Simulation summary

indium zinc oxide (amorphous, 1 In per 5 Zn), Zn atom (bonded to 5 O; 3.87 Å from the defect) at an O vacancy (charge 0; the missing O was bonded to 4 Zn; nearest metals Zn at 1.6 Å, Zn at 1.7 Å, Zn at 1.8 Å, Zn at 2.0 Å and Zn at 3.4 Å) by r2SCAN meta-GGA (remark: such values missed their lab check; a learned potential made the glass) → ⁶⁷Zn NQCC (C_Q) 11.6 MHz, η (EFG) 0.62
the reaction Al(dmap)(CH3)2* → Al(CH3)2* + dmap* on Al/Cu-terminated θ-CuAl2(101), dmap: 1-dimethylamino-2-propoxide by harmonic transition-state theory on optB88-vdW//rev-vdW-DF2 (remark: the same calculation in rev-vdW-DF2 missed its lab check on barriers; DFT didn't follow the whole path) → log10 k_fwd (s⁻¹) at 200 °C 4.4, log10 k_fwd (s⁻¹) at 300 °C 5.8, log10 k_fwd (s⁻¹) at 400 °C 6.8, log10 of the reverse rate constant in s⁻¹ at 300 °C, per site at unit coverages 6.2, log10 of the reaction probability per gas-surface collision at 300 °C 0.0
transition state of the gas-phase protolysis Si(CH3)3(N(CH3)2) + HBr → SiBr(CH3)2(N(CH3)2) + CH4, S = 0 pathway by ωB97X-D3(BJ) → imaginary frequency ν‡ (absolute value) 366 cm⁻¹, bond length d_Si–H of the additional bond between the two reacting species 1.94 Å, order of the additional silicon-hydrogen bond between the two reacting species from Mayer analysis 0.13, q_Hirshfeld (first reactant fragment) 0.40 e
gaseous Ru(allyl)(CO)2, name: (allyl)dicarbonylruthenium by CCSD(T)//ωB97X-D3(BJ) (remark: not checked against measurements) → vertical ionisation energy (VIE) 8.45 eV, AIE 7.20 eV, electron affinity (vertical) 1.74 eV, adiabatic electron affinity 1.95 eV, anion vertical detachment energy 2.08 eV
zinc-blende CdTe (F-43m), As on Te's site next to P on Te's site, charge +2, C1 symmetry by PBEsol at r²SCAN's lattice (remark: the defect has a further local mode, which wasn't calculated) → P–As bond length at the defect (64-site supercell, single k-point) 2.344 Å
B1 lead monosulfide, N_i center, under the most favourable growth conditions for the dopant, Δμ_N = -1.03 eV relative to the elemental phase by r²SCAN+rVV10 with HSE06 band edges (remark: a lower state may be missing; not checked against measurements) → formation energy (charge 0, Fermi level at VBM) 3.99 eV, formation energy (charge -1, Fermi level at VBM) 4.03 eV, formation energy (charge -3, Fermi level at VBM) 6.23 eV, defect formation energy E^f for a mid-gap Fermi level 3.62 eV
second intermediate in the aqueous cleavage of the Si-B bond of SiF3-BH3⁻ (a cluster model of boron-doped silicon) by F⁻, 3 further explicit waters, etchant at 1 mol/L, associative path; at this point: adduct by ωB97M-V/SMD//B3LYP-D4 (remark: continuum solvation is poor at so high a charge) → Si(central)–B(leaving) Wiberg index 0.32, net atomic charge of the silicon centre from intrinsic atomic orbitals 1.94 e, net atomic charge of the leaving B from IAO population analysis -0.36 e, Wiberg bond order (WBO) of the new silicon–oxygen bond 0.75
cubic Y2O3 (Ia-3), Cl on O's site, charge 0, spin 1/2, about C1 symmetry, nucleus: Y with 6 O at 2.27 to 2.34 Å, 3.62 Å from the atom with the most spin by HSE06 hybrid DFT → site spin magnetisation (Voronoi-cell integration) 0.108 electrons, site-projected net spin of s character (PAW sphere) 0.006 electrons, p contribution to the site's PAW-sphere spin magnetisation 0.012 electrons, integrated d spin density inside the atomic PAW sphere 0.057 electrons, Nf↑ − Nf↓ in the atom's PAW sphere 0.003 electrons
oxidation of Si(SiH3)(OH)2-H at its Si-H bond by H2O2 with added HF in aqueous solution (cluster model of Si), 3 more explicit waters, c(etchant) = 1 mol/L, etchant preassembled, oxidation in multiple steps by ωB97M-V/C-PCM//B3LYP-D4 (remark: this method missed its lab check; the change with temperature is unreliable; probably too high, as this functional overestimates saddles with a long O-O bond) → log10(k_Eyring/s⁻¹) per bond at 80 °C with 1 mol/L pre-associated etchant -5.4
the reaction Ru(EtCp)(dmpd)* → Ru(CH3C(CH)CHC(CH2)CH3)(EtCp)* + H* on Ru(10-15) precovered with 5.9 NH per nm², 1.69 nm² cell, dmpd: 2,4-dimethylpentadienyl by rev-vdW-DF2 (remark: the layer rearranges into a higher form than its reference, and a lower one may exist; the search may have missed a lower arrangement of the layer) → C–H distance in the transition state, breaking bond 1.55 Å, abs(ν_imag) at the TS, rigid slab 819 cm⁻¹, Bader charge on the adsorbate in the transition state (net) -0.43 e, zero-point energy correction to the forward activation energy -0.10 eV
beta-Ga2O3 (C2/m), Tc on Ga's site, charge +2, spin 1, on the Ga site with 6 O at a mean 2.00 Å, about C1 symmetry, nucleus: Tc with 6 O at 1.84 to 2.05 Å, part of the defect and with the most spin by r²SCAN on HSE06 geometries → site spin magnetisation (Voronoi-cell integration) 1.561 electrons
dititanium nitride (P42/mnm, No. 136), anti-rutile-type structure, in tension along [100], other stresses relaxed by DFT (PBEsol) → true tensile stress σ at ε = 1% 1.87 GPa, true tensile stress σ at ε = 2.5% 4.79 GPa, true tensile stress σ at ε = 5% 9.69 GPa, true tensile stress σ at ε = 7.5% 14.3 GPa, true tensile stress σ at ε = 10% 18.5 GPa, true tensile stress σ at ε = 12.5% 22.0 GPa
transfer of one fluorine atom from RhF6* to the surface, leaving RhF5*, on RhAl(110) (Al/Rh-terminated, 4.0 preadsorbed C2H5/nm²), slab area 1.01 × 10⁻¹⁴ cm² per cell by RPBE//rev-vdW-DF2 (remark: the layer rearranges into a higher form than its reference, and a lower one may exist; an adsorbed state may be short-lived; it may split as it lands; the top lies below the separated reactants or products) → Ea from the adsorbed reactant -0.06 eV
O vacancy with added 2 H near the interface of SiO2 on Si(001) (model 2), within non-crystalline SiO2, 1.4 Å from interface no. 1 by HSE06 hybrid DFT (remark: one site in one model; shallow levels aren't counted) → single stable charge state over the full range of EF in the Si gap 0.00 e
pristine Mo(110), band of the up-and-down vibration of H bonded to three Mo (mixed with the in-plane vibration of H bonded to three Mo; the higher in wavenumber of 2 such; one mode per cell) at the reacting site after the step SiH3* → SiH2* + H* (earlier: SiH4 dissociates at its bond to H), computational cell 1.1 nm² in area by r²SCAN+rVV10 (remark: such values missed their lab check in r2SCAN+rVV10; the product may have lower forms) → harm. freq. 1187 cm⁻¹, harmonic freq. (deuterated, H → D) 843 cm⁻¹
gaseous FeCp(NH2), name: amido(cyclopentadienyl)iron by binary-encounter-Bethe (BEB) theory on G0W0 levels//ωB97X-D3(BJ) (remark: not checked against measurements) → Maxwellian-averaged ionization rate coefficient at an electron temperature of 2 eV 8.6e-16 m³/s, Maxwellian-averaged ionization rate coefficient at an electron temperature of 3 eV 5.4e-15 m³/s, Maxwellian-averaged ionization rate coefficient at an electron temperature of 5 eV 2.9e-14 m³/s, Maxwellian-averaged ionization rate coefficient at an electron temperature of 10 eV 1.4e-13 m³/s